Computed values

When HfTi2Ni4Sb4 (space group Ama2) is calculated with PBEsol+DMFT, the theoretical bandgap energy is 0.48 eV.
When NaAlSiS4 (space group I-4) is calculated with rSCAN, the volume per atom is 23.4 Å³/atom.
When an ultrathin sheet of B2NSb (+0.75% biaxial strain in its plane) is calculated with r²SCAN, the ionization potential (IP) is 4.72 eV.
When Hg5S2Se2Te (space group C2/m) is calculated with GGA-PBEsol, the lowest ω_opt(Γ) (< 0 if imaginary) is -45.68 cm-1.